Computed values

Al in Fm-3m, No. 225, Mo randomly substituted for Al, 2.9 defects per 100 lattice sites by r2SCAN on PBEsol geometries => density of states at the Fermi level 0.38 states/(eV atom)
Al<sub>3</sub>Sc in Pm-3m, No. 221, Cu randomly substituted for Al, 12.0 defects per 100 lattice sites, i.e. 16% of the Al sublattice by r2SCAN on PBEsol geometries => density of states at the Fermi level 0.32 states/(eV atom)
NiAl in Pm-3m, No. 221, Zr randomly substituted for Al, 6.1 defects per 100 lattice sites, i.e. 12% of the Al sublattice by r2SCAN on PBEsol geometries => density of states at the Fermi level 0.41 states/(eV atom)
CuAl<sub>2</sub> in I4/mcm, No. 140, Zr randomly substituted for Al, 11.9 defects per 100 lattice sites, i.e. 18% of the Al sublattice by GGA-PBEsol (remark: many defects may have changed form on relaxing) => density of states at the Fermi level 0.42 states/(eV atom)
non-crystalline Ru<sub>54</sub>Si<sub>36</sub>N<sub>10</sub>, formed by rapid cooling of the melt by r2SCAN on PBEsol geometries (remark: a learned potential made the glass) => density of states at the Fermi level 0.55 states/(eV atom)
Cu<sub>2</sub>Al<sub>3</sub> in P-3m1, No. 164, Cu randomly substituted for Al, 6.0 defects per 100 lattice sites, i.e. 10% of the Al sublattice by LDA on PBEsol geometries => density of states at the Fermi level 0.25 states/(eV atom)
W in Im-3m, No. 229, substrate-free layer, 1.12 nm thick, parallel to the (110) plane, slab of 5 atomic layers, ordered O adlayer (7 atoms/nm²) on the top surface by PBEsol on rescaled r2SCAN geometries => density of states at the Fermi level (per atom of the conductor) 0.585 states/(eV atom)
RuAl in Pm-3m, randomly placed Mg atoms on Ru sites, 11.8 per 100 lattice sites, or 24% of the Ru sites by GGA-PBEsol => density of states at the Fermi level 0.34 states/(eV atom)
ZrN in Fm-3m, No. 225, Cu randomly substituted for Zr, 12.0 defects per 100 lattice sites, i.e. 24% of the Zr sublattice by r2SCAN on PBEsol geometries (remark: the lattice partly rebuilt itself on relaxing; not fully relaxed) => density of states at the Fermi level 0.16 states/(eV atom)
Ta in Im-3m, No. 229, Pd randomly substituted for Ta, 3.0 defects per 100 lattice sites by GGA-PBEsol => density of states at the Fermi level 1.1 states/(eV atom)
NiSi in Pnma, No. 62, Ag randomly substituted for Ni, 12.0 defects per 100 lattice sites, i.e. 24% of the Ni sublattice by r2SCAN on PBEsol geometries => density of states at the Fermi level 0.33 states/(eV atom)
Rh in Fm-3m, No. 225, In randomly substituted for Rh, 2.9 defects per 100 lattice sites by GGA-PBEsol => density of states at the Fermi level 1.2 states/(eV atom)
CoSi in P213, free-standing 1.1 nm thick (100) film, 20 atomic layers, both faces Co/Si-terminated and cut 0.87 Å above the next Co/Si layer, with 5.2 N atoms/nm² adsorbed in an ordered layer on the top face by RPBE on rescaled r2SCAN geometries (remark: functionals differ widely on its moments) => density of states at the Fermi level (per atom of the conductor) 0.502 states/(eV atom)
Mo<sub>3</sub>Si in Pm-3n, No. 223, substrate-free layer, 1.12 nm thick, parallel to the (110) plane, 13 atomic planes thick, silicon outermost on each side by PBEsol + non-self-consistent spin-orbit coupling on rescaled r2SCAN geometries => density of states at the Fermi level 0.496 states/(eV atom)
amorphous W60B15N25, melt-quenched by r2SCAN on PBEsol geometries (remark: some light atoms bonded to each other; a learned potential made the glass) => density of states at the Fermi level 0.42 states/(eV atom)
HfSi<sub>2</sub> in Cmcm, No. 63, substrate-free layer, 1.09 nm thick, parallel to the (001) plane, 6-layer slab by RPBE on rescaled r2SCAN geometries => density of states at the Fermi level 0.235 states/(eV atom)
PdSi in Pnma, No. 62, substrate-free layer, 1.21 nm thick, parallel to the (010) plane, 7-layer slab by RPBE on rescaled r2SCAN geometries => density of states at the Fermi level 0.370 states/(eV atom)
Os<sub>2</sub>Al<sub>3</sub> in I4/mmm, No. 139, substrate-free layer, 1.32 nm thick, parallel to the (110) plane, 6-layer slab by RPBE on rescaled r2SCAN geometries => density of states at the Fermi level 0.707 states/(eV atom)